Simulation summary

crystal, symmetry, case, method, result
GaOTi2, #194, -, SevenNet-0 (machine-learned potential), atomic volume 13.1 Å3/atom
GaInZr2, #65, -, MACE-MPA-0 (machine-learned potential), atomic volume 20.6 Å3/atom
Al2Mg4NiPd, #164, 2 + 2 superlattice, MACE-MPA-0 (machine-learned potential), G_Hill 42.25 GPa; Hill Young's modulus E_H 106.5 GPa; VRH Poisson's ratio 0.261; longitudinal sound speed in the polycrystalline material 5.901 km/s; polycrystalline shear wave velocity 3.356 km/s; Debye temperature (elastic) 427.8 K
BSc3, #166, -, PBEsol, atomic volume 19.7 Å3/atom
Fe2C, Pnnm, -, r2SCAN, "near-Fermi-level density of states (DOS, window half-width ≈ 0.4 eV) 0.623 states/eV per atom; spin polarization around the Fermi energy -61.88 %; largest local magnetic moment (spin contribution) 1.947 Bohr magnetons"
Hf3GeN, Cmcm, -, r2SCAN, formation energy from the elements -1.26 eV per atom
BCCr4, #125, 1 + 1 superlattice, SevenNet-0 (machine-learned potential), B_0 314 GPa
N4OsRu, #10, 1 + 1 superlattice, PBEsol+SOC, calculated energy band gap 0.00 eV
As2Au3CsKRb, #160, 1 + 1 superlattice, PBEsol, CBM effective mass 0.22 m₀
Ag3Cu3Pt2, #166, 2 + 2 superlattice, PET-OMat-S (machine-learned potential), atomic volume 15.0 Å3/atom
IrCo2Ni2, P4/m, 1 + 1 superlattice, WC, "near-Fermi-level density of states (DOS, window half-width ≈ 0.4 eV) 1.461 states/eV per atom; spin polarization around the Fermi energy -19.83 %; largest local magnetic moment (spin contribution) 1.486 Bohr magnetons"
ZnHgAs2P2, C2, 1 + 1 superlattice, PBEsol, "near-Fermi-level density of states (DOS, window half-width ≈ 0.4 eV) 0.087 states/eV per atom"